Simulation summary

When single-layer CuInP2Se6 with the CuInP2S6 structure (at -2% biaxial strain, uniform polarization reversal at fixed lattice) is calculated with DFT (PBEsol) (remark: not checked against measurements), the barrier to ferroelectric switching is 15.43 meV per 10-atom cell.